Simulation summary

aqueous oxidation of the Ge-H bond of GeH(GeH3)2-H (a cluster model of germanium) by H2O2 with NH3, 3 further explicit waters, etchant at 1 mol/L, its parts already together, one-step oxidation
functional: ωB97M-V/C-PCM//B3LYP-D4
remark: this method missed its lab check; probably too high, as this functional overestimates saddles with a long O-O bond
Gibbs energy of the transition state relative to the separated reactants (Ge-O forms, H-O forms, Ge-H breaks, O-O breaks and H transfer, 25 °C): 177.1 kJ/mol

Si–Br bond-breaking reaction of SiH$_{2}$(SiH$_{3}$)–Br, a cluster model for Si following halogen-based etching, with OH⁻(aq), 3 further explicit waters, etchant at 1 mol/L, direct path with no adduct
functional: ωB97M-V/SMD//B3LYP-D4
remark: this method missed its lab check; no saddle was found, so a constrained structure stands in for it
ΔG(separated reactants → TS, 25 °C) for concerted Si–O formation, Si–Br cleavage and H transfer: 31.1 kJ mol⁻¹

oxidation of the Ge–H bond in the Ge cluster model GeH(GeH$_{3}$)$_{2}$-H by H$_{2}$O$_{2}$ in aqueous solution, no further explicit waters, etchant at 1 mol/L, one-step oxidation
functional: LC-ωPBE-D3(BJ)/SMD//B3LYP-D4
remark: this method missed its lab check; a closed shell was kept, though an open one is lower
Gibbs energy of the transition state relative to the separated reactants (Ge-O forms, H-O forms, Ge-H breaks, O-O breaks and H transfer, 25 °C): 186.7 kJ/mol

oxidation of the Si-Si bond in the silicon cluster model Si(SiH$_{3}$)$_{2}$(OH)-SiH$_{3}$ by Br$_{2}$ in aqueous solution, 3 further explicit waters, etchant at 1 mol/L, one-step oxidation
functional: ωB97M-V/C-PCM//B3LYP-D4
remark: this method missed its lab check
Gibbs energy of the transition state relative to the separated reactants (2 Si-Br bonds form, Si-Si breaks and Br-Br breaks, 25 °C): 79.4 kJ/mol
Gibbs energy ΔG of the post-reactive complex relative to the reactants at infinite separation (25 °C): -311.9 kJ mol⁻¹